When ordered Cd0.75Zn0.25Te0.5Se0.5 [#5] is calculated with optB88-vdW (remark: doubtful: it includes the strain energy of another functional's geometry), the mixing energy relative to Cd3ZnTe4 and Cd3ZnSe4 in the I-42m structure is 7.277 meV/atom.